intermetallic Mg$_{3}$Al$_{4}$ (C2/m), +2% equibiaxial strain in (001)
functional: EAM (force field)
remark: doubtful: it relaxed to a cell whose proportions differ from the given one's by over 8%
volume: 19.6 Å³ per atom

InGa3Te4 (P3m1), +1% uniaxial strain along [1-100]
functional: PBE+D3(BJ)
volume: 31.1 Å³ per atom

orthorhombic intermetallic GdCoNi4 (Cmmm), uniaxial [100] strain of +1%
functional: GGA-PBEsol
lattice constant a: 4.932 Å
lattice constant b: 8.243 Å
lattice constant c: 3.899 Å
density: 9.448 g/cm³
mean distance to the nearest neighbour: 2.446 Å
shortest distance from Gd to its first shell of neighbours: 2.787 Å

GeSi$_{5}$N$_{8}$ (I-4), -2% equibiaxial strain in (110)
functional: GFN1-xTB (tight binding)
volume: 10.4 Å³ per atom

CuPt-ordered InGaP$_{2}$
functional: MACE-MPA-0 (machine-learned potential)
volume: 23.9 Å³ per atom

magnesium tin oxide (MgSn$_{2}$O$_{5}$) (Cmcm), under 5 GPa pressure
functional: BLYP
remark: doubtful
hole mass (harmonic mean over directions): 1.450 m_e

Ga$_{8}$P$_{3}$As$_{2}$Sb$_{3}$ (Pm), -1.2% equibiaxial strain in (100)
functional: SevenNet-0 (machine-learned potential)
energy relative to the unstrained cell: 2.079 meV/atom
mean in-plane stress, positive in tension: -1.146 GPa

Ni2AuSb (Fm-3m)
functional: GGA-PBEsol
formation energy: -0.06 eV per atom